First-principles data

Formula; Case; Functional; Remark; Zinc-67 quadrupolar coupling C_Q [MHz]
low-density amorphous InGaZnO4 (4.75 g/cm³); Zn atom (bonded to 5 O at 1.95 to 2.13 Å), pristine, quenched model 1; r2SCAN with semicore states; "such values missed their lab check; a learned potential made the glass"; 19.6